According to PBEsol on HSE06 geometries, Mg on Hf's site next to Ti on Hf's site in HfO2 (space group Pca21) (charge -1, spin 1/2, about C1 symmetry, nucleus: Ti with 7 O at 1.78 to 2.52 Å, part of the defect, 3.53 Å from the atom with the most spin) (remark: transition-metal guests' couplings missed their lab check; this charge is never the stable one; the electron may be partly the host's own) has an isotropic hyperfine parameter a for ⁴⁷Ti of 0.07 MHz and an A_dip(⁴⁷Ti) (A∥ = A_iso + 2A_dip) of -0.07 MHz.
At the r²SCAN on HSE06 geometries level, a pair made of a Cl-for-C substitution and a Ti-for-Si substitution in 4H-SiC (4H polytype, charge -1, spin 1, on the quasi-cubic site of C and the quasi-cubic site of Si, about Cs symmetry, nucleus: Ti with 4 C at 2.05 to 2.47 Å and 1 Cl at 2.37 Å, part of the defect and with the most spin) (remark: transition-metal guests' couplings missed their lab check; much of the isotropic part may be the PAW potential's error; the orbital term is left out, and may be large; in a test radical the isotropic part was over 25% off the all-electron value) shows an isotropic hyperfine parameter a for ⁴⁷Ti of 13.7 MHz.